Calculations on rhombohedral Sc₂InS (R3̄m, #166) with HSE06 yield a computed band gap Eg of 0.00 eV. Calculations on orthorhombic HfTiTa₂Si₂ (Fmm2, #42) with AM05 yield a computed band gap Eg of 0.00 eV. Calculations on the monoclinic Zn₃SSe₂(010) surface (Cc, #9) (11.8 Å film) with HISS yield a computed band gap Eg of 3.36 eV. Calculations on Mg2Mn2TeSe3 (Fmm2) with evGW0@r²SCAN (remark: not the ground state) yield a computed band gap Eg of 2.63 eV. Calculations on monoclinic MnFeCo₂Ni₆ (P2₁/m, #11) with HSE06 yield a computed band gap Eg of 0.00 eV. Calculations on the tetragonal SrBe₂PAs(100) surface (I4mm, #107) (3.7 Å film) with HSE06 (remark: doubtful: the cells may differ in a second way, such as a distortion that only some of them made, so their differences needn't come from the stated change) yield a computed band gap Eg of 2.09 eV. Calculations on the tetragonal Pd₅Cu₄(101) surface (I4/mmm, #139) (6.7 Å film) with HSE03 yield a computed band gap Eg of 0.00 eV. Calculations on the trigonal Ni₃Au₂CuSn₆(101̄0) surface (P3̄1m, #162) (6.1 Å film) with HSE06 yield a computed band gap Eg of 0.00 eV. Calculations on the tetragonal Rb₂CdCl₂Br₂(001) surface (I4/mmm, #139) (8.4 Å film) with LDA yield a computed band gap Eg of 2.75 eV. With PBEsol, we obtain for the (110) surface of Co5Ga4Al (P4/mmm) (4.0 Å film) a computed band gap Eg of 0.00 eV. Calculations on a (001) slab of Ti₂MoGe₂Si₄ (about 13 Å thick (on the ordered crystal's own axes)) with HSE06 yield a computed band gap Eg of 0.00 eV. With BEEF-vdW, we obtain for a free-standing 2D crystal of monoclinic Ta₂W₃S₈Se₂ (Cm, #8) (2 layers) a computed band gap Eg of 0.00 eV. With r²SCAN+D3(BJ)-ATM, we obtain for the monoclinic In₅P₄Sb(010) surface (Cm, #8) (8.5 Å film) a computed band gap Eg of 1.49 eV. With r2SCAN, we obtain for AlVO4 (Cmcm) a computed band gap Eg of 3.48 eV. With PBEsol, we obtain for the tetragonal Ta₅WRu₄(110) surface (P4/mmm, #123) (4.5 Å film) a computed band gap Eg of 0.00 eV. Calculations on the cubic Ba₂ZnSn(110) surface (Fm3̄m, #225) (5.8 Å film) with TM yield a computed band gap Eg of 0.00 eV.